Crystal & Space group & System & Method & Remark & Result \\
\hline
SnPt$_{2}$S$_{2}$Se$_{4}$ & C2 & - & rev-vdW-DF2 & - & directionally averaged hole effective mass (harmonic mean) 0.453 m₀ \\
corundum-type Ga$_{2}$O$_{3}$(10$\bar{1}$1) slab & - & 6.3 Å film & PBE & - & average nearest-neighbor distance 1.894 Å; slab thickness between the outermost nuclei 4.562 Å; shortest interatomic distance d$_{min}$ 1.864 Å \\
Mg$_{2}$TiGeO$_{6}$ & R3 & - & PBE & doubtful & average electron effective mass 2.20 m₀ \\
PtPdSi & I$\bar{4}$m2 & Ag$_\text{Pt}$, 1 in 8 & PBEsol & - & a 4.042 Å; unit-cell edge length c 5.617 Å; average distance from the impurity site to the 4 nearest atoms 2.535 Å; relative change in mean atomic volume 0.898 % \\
TeSeO$_{6}$ & P2$_{1}$/c & - & PBE & - & average electron effective mass 0.67 m₀ \\
GeBi2Te4 & R-3m & sheet, 1 layer & rev-vdW-DF2 & - & E$_{vac}$ − E$_{CBM}$ 4.36 eV \\
PtPdGeSi & P2$_{1}$/m & Bi$_\text{Ge}$, 1 in 8 & r²SCAN & - & density of states within about 0.4 eV of the Fermi energy 0.292 states/eV per atom \\
HfGeSi2N4O2 & P1 & - & HSE06@PBE & - & calculated VBM–CBM gap 5.11 eV \\
Co$_{5}$Pt & P2/m & - & PBEsol & - & a 4.347 Å; cell length b 2.555 Å; unit-cell edge length c 6.127 Å; mass per unit volume 11.95 g/cm³; average nearest-neighbor distance 2.455 Å; β (conventional cell) 90.64 degrees \\
La4Y2O9 & P-1 & - & HSE06@PBE & - & calculated widest band gap in the vicinity of the Fermi level 5.707 eV; calculated occupied-unoccupied gap 5.707 eV \\
W$_{2}$MoGe$_{2}$Si$_{4}$(100) slab & Fmm2 & 6.9 Å film & rev-vdW-DF2 & - & density of states within about 0.2 eV of the Fermi energy 0.665 states/eV per atom \\
cotunnite-type SrH2 & Pnma & (001) surface, 7.2 Å film & HSE06@PBE & - & valence band maximum below the vacuum level 5.18 eV \\
CuIn4 & Ccce & (110) surface, 5.4 Å film & LDA & doubtful: it includes the strain energy of another functional's geometry & γ$_{surf}$ 0.62 J/m² \\
ZnHgSSe(11$\bar{2}$0) slab & R3m & 6.1 Å film & PW91 & - & E$_{vac}$ − E$_{CBM}$ 4.33 eV \\
TiNiSi$_{2}$(100) slab & Pmn2$_{1}$ & 7.6 Å film & vdW-DF-cx & - & density of states within about 0.2 eV of the Fermi energy 0.469 states/eV per atom \\
InGa$_{3}$Se$_{4}$ & P3m1 & V$_\text{Se}$[0] (site 4 of 4), 32-atom cell & HSE06@PBE & - & calculated occupied-unoccupied gap 0.616 eV \\